Calculated properties

DFT-r2SCAN run on cubic tantalum nitride, (211) facet (remark: perhaps lowered by a distortion) finished: surface energy = 1.40 J/m²
r2SCAN+rVV10 run on Hf10NiSnSb4 in I422 finished: adhesion energy per unit area on Mg(0001) calculated with r2SCAN+rVV10 = 1.95 J/m², r2SCAN+rVV10 wetting ratio with Mg(0001) = 1.38
r2SCAN+rVV10 with HSE06 band edges run on tetragonal MgF2(110) on top of cubic KCl(110), lattice match 4 finished: valence band step from KCl to MgF2 = -1.90 eV, conduction band step from KCl to MgF2 = 1.14 eV
r2SCAN+rVV10 run on phosphorene on MoTeS finished: Eb = 19.0 meV Å⁻², vertical distance between the layers = 3.39 angstrom, potential step due to the interface dipole = -0.0538 eV